| Crystal | Case | Functional | Remark | Activation energy E<sub>a</sub> (reference: reactants adsorbed separately) [eV] |
|---|---|---|---|---|
| reaction Ru(cymene)* + O* → Ru* + cyclo[C(CH(CH3)2)CHCHC(CH3)(O)CHCH]* on Ru(10-15) | cymene: p-cymene | r2SCAN+rVV10//rev-vdW-DF2 | the same calculation in rev-vdW-DF2 missed its lab check; only an estimate, as no saddle converged | 3.23 |
| the reaction HF* + O* → OH* + F* on Mo(110) | - | optB88-vdW//rev-vdW-DF2 | the same calculation in rev-vdW-DF2 missed its lab check; the top lies below the separated reactants or products | -0.03 |
| the reaction NH2* + O* → NH* + OH* on Ir(211) | - | RPBE//rev-vdW-DF2 | the barrier may be too low, as DFT didn't follow the whole path; a much lower path may exist | 1.94 |
| reaction RuCl(CO)<sub>3</sub>* + AlH<sub>3</sub>Cl* → RuHCl(CO)<sub>3</sub>* + AlH<sub>2</sub>Cl* on the Al-terminated RuAl(100) surface | - | optB88-vdW//rev-vdW-DF2 | the same calculation in rev-vdW-DF2 missed its lab check; only an estimate, as no saddle converged | 1.07 |
| SiCl* + H* -> HCl* + Si* step on the Rh(211) slab | - | optB88-vdW//rev-vdW-DF2 | the same calculation in rev-vdW-DF2 missed its lab check; the path may rise further; only an estimate, as no saddle converged; a reactant or product has no intact minimum | 3.02 |
| step in which adsorbed CH<sub>3</sub>CH<sub>2</sub>OH and adsorbed Cl react to give adsorbed CH<sub>3</sub>CH<sub>2</sub>O and adsorbed HCl on Co(0001) | - | optB88-vdW//rev-vdW-DF2 | the same calculation in rev-vdW-DF2 missed its lab check | 1.08 |
| reaction Cu(dmap)2* + H* → Cu(dmap)* + Hdmap* on Al-terminated θ-CuAl2(001) | Hdmap: 1-dimethylamino-2-propanol, dmap: 1-dimethylamino-2-propoxide | rev-vdW-DF2 | this method missed its lab check; an earlier saddle may be higher | 1.23 |
| step in which adsorbed CH<sub>3</sub>C(CH<sub>2</sub>)N and adsorbed O react to give adsorbed CH<sub>3</sub>C(CH)N and adsorbed OH on Ni(111) | - | RPBE//rev-vdW-DF2 | - | 1.33 |
| reaction Ta(CH<sub>3</sub>)<sub>3</sub>Cl<sub>2</sub>* + AlH<sub>2</sub>* → Ta(CH<sub>3</sub>)<sub>3</sub>Cl* + AlH<sub>2</sub>Cl* on the Al-terminated Al<sub>3</sub>Ta(110) surface | - | r2SCAN+rVV10//rev-vdW-DF2 | the same calculation in rev-vdW-DF2 missed its lab check; an adsorbed state has a lower form, perhaps behind a barrier; the path may rise further; only an estimate, as no saddle converged | 0.15 |
| reaction H2* + Cl* → HCl* + H* on Si-terminated hexagonal MoSi2(10-11) | - | optB88-vdW//rev-vdW-DF2 | the same calculation in rev-vdW-DF2 missed its lab check; the surface itself rearranges | 1.22 |